DFT results

Within DFT (PBE), PtCoFe2 in Amm2 (under uniaxial strain of -1.5% in the [001] direction) is found to have a net magnetic moment of 1.9 μB per atom.
Within r2SCAN+rVV10, SnVSe4 in P-3m1 is found to have a net magnetic moment of 0.2 μB per atom.
Within rev-vdW-DF2, CrSe2 in Pa-3 is found to have a net magnetic moment of 0.7 μB per atom.
MoFeCuMg in P4mm (on the lattice of MoFeCuIn) was studied in DFT (PBEsol), where its net magnetic moment equals 0.4 μB per atom.